## zinc blende Ga0.75Sc0.25N with compensating cation and N vacancies on 4.17% and 4.17% of their respective sites, σ = 0, single SQS configuration, Ga34Sc12N46
r2SCAN results
lattice parameter a: 4.608 Å

## Nb(110) with 7.3 F per nm² on its terrace, etch step *NbF2 + *F → NbF3(g) (the Nb is an adatom, and takes F from the terrace), 1.23 nm² cell
transition-state theory on RPBE//r2SCAN+rVV10 results
remark: not checked against measurements; the products lie above the transition state
log10 of the rate constant for crossing the barrier (in s⁻¹) at 25 °C: 2.4
log10 of the rate constant for crossing the barrier (in s⁻¹) at 250 °C: 6.9
log10 of the rate constant for crossing the barrier (in s⁻¹) at 600 °C: 9.4

## gas-phase dissociative electron attachment e⁻ + Ta(O)H(OiPr)2 → TaO(OiPr)2 + H⁻
B2GP-PLYP-D3(BJ)//ωB97X-D3(BJ) results
remark: not checked against measurements
thermodynamic threshold energy at 0 K: 2.94 eV

## low quartz (SiO2), (Ge_Si + N_O) complex, charge +1, C1 symmetry, atom: the defect's N, with 1 Si and 1 Ge as neighbours
HSE06 at r2SCAN's lattice results
highest local vibrational mode (LVM) frequency with only this atom allowed to move: 763 cm^-1

## the reaction Pt(CH3)2* → Pt(CH2)(CH3)* + H* on Pt(111)
harmonic transition-state theory on rev-vdW-DF2 results
remark: this method missed its lab check on barriers; a stray imaginary mode, so a lower structure may lie near
log10 k_fwd (s⁻¹) at 200 °C: 7.8
log10 k_fwd (s⁻¹) at 300 °C: 8.6
log10 k_fwd (s⁻¹) at 400 °C: 9.2
log10(k_rev/s⁻¹) at 300 °C, per site at unit coverages: 5.7

## Si(100)(2×1) with H–Si–Si–H dimers after taking up 1.7 × 10¹⁴ HCl/cm², recoil ejection of Cl from the surface, single trajectory, topmost Cl bonded to 1 surface Si atom and given 4.899 eV of kinetic energy along the outward normal, 1.18 nm² supercell, T = 0 K
r2SCAN molecular dynamics results
instantaneous restoring force experienced by Cl at time 10.28 fs: 2.58 eV/Å
instantaneous restoring force experienced by Cl at time 22.79 fs: 2.27 eV/Å
instantaneous restoring force experienced by Cl at time 38.19 fs: 1.75 eV/Å
instantaneous restoring force experienced by Cl at time 55.79 fs: 0.99 eV/Å
instantaneous restoring force experienced by Cl at time 79.99 fs: 0.38 eV/Å
instantaneous restoring force experienced by Cl at time 108.59 fs: 0.19 eV/Å

## hydroxylated monoclinic ZrO2(-111), with 4.5 bridging OH per nm², after adsorbing 4.5 HF per nm², removal of one surface atom as H2O(g), 1.33 nm² cell
rev-vdW-DF2//r2SCAN+rVV10 results
remark: not checked against measurements; a rebuilt layer, which a real surface needn't reach; an upper bound
E_rem, lowest value among the sites found, any ligands sourced from the surface: 1.23 eV

## α-Al2O3 (R-3c), C on Al's site, charge +2, spin 1/2, about C1 symmetry, nucleus: Al with 6 O at 1.83 to 1.97 Å, 1.86 Å from the atom with the most spin
HSE06 results
remark: the isotropic part lacks core polarization
²⁷Al isotropic hyperfine coupling constant: -26.1 MHz
axial hyperfine coupling constant b of ²⁷Al with A∥ = a + 2b: 1.16 MHz

## gas-phase DEA reaction MoF3Cl + e⁻ → MoF3⁻ + Cl
CCSD(T)//ωB97X-D3(BJ) results
remark: not checked against measurements; a ground state's spin is unsure
thermodynamic threshold energy at 0 K: 1.94 eV

## 4H-SiC (P63mc), vacancy of Si next to interstitial H, 4H polytype, charge -2, spin 1/2, on the quasi-cubic site of Si, about C1 symmetry, nucleus: Si with 4 C at 1.84 to 1.90 Å, 1.84 Å from the atom with the most spin
PBEsol on HSE06 geometries results
spin density integrated over the atom's Voronoi cell: 0.017 electrons

## Rh(211) surface reaction step RhCl(PF3)2(s) + BH2(s) → Rh(PF3)2(s) + BH2Cl(s), with (s) denoting an adsorbed surface species
optB88-vdW//rev-vdW-DF2 results
remark: the same calculation in rev-vdW-DF2 missed its lab check; a bond is so stretched that an adsorbate may be little more than its pieces; the barrier may be far too high, as the path may not begin at the reactant's lowest pose; the path may not begin at the reactant's pose; only an estimate, as no saddle converged; further bonds break past the saddle
E_act vs. separately adsorbed reactants: 0.68 eV

## ordered Hf0.5Zr0.5O2 (Cmmm), P_i
G0W0 from r2SCAN + r2SCAN relaxation energies results
remark: a lower state may be missing; a charge may not be stable; the host's gap may be too narrow; the carriers probably lie mostly on the host's atoms; not converged with the cell's size; not checked against measurements
transition level ε(3-/4-) measured from the VBM: 4.90 eV
transition level ε(4-/5-) measured from the VBM: 4.99 eV

## C (Fd-3m), Si_C, lowest formation energy configuration for each q
HSE06 results
relaxation volume in charge state 0: 8.8 Å3
dE_f/dε for biaxial strain in the (001) plane, tension positive, q = 0: -457 meV/%
strain derivative of the defect formation energy under uniaxial tension along [110], charge state 0: -226 meV/%

## Mg + Ir system (two neutral atoms in free space), spin-polarized (unrestricted), lowest state found
scalar-relativistic r2SCAN results
expectation value of S² at a separation of 2 Å: 1.04
expectation value of S² at a separation of 2.2 Å: 3.78

## ionizing electron–Pt(C2H4)(CO)2 collision in the gas phase that yields the Pt(CO)2 cation, a neutral C2H4 fragment and 2 free electrons
B2GP-PLYP-D3(BJ)//ωB97X-D3(BJ) results
remark: not checked against measurements
thermodynamic threshold energy at 0 K: 10.32 eV

## interstitial O in amorphous InGaZnO4, charge -2, as an oxide ion, with O bonded to Ga at 1.86 Å, Ga at 1.92 Å, Zn at 1.94 Å, Zn at 2.50 Å
r2SCAN results
remark: a learned potential made the glass
highest local vibrational mode frequency of the defect (harmonic, frozen host): 660 cm^-1
q_Bader of that O: -1.34 e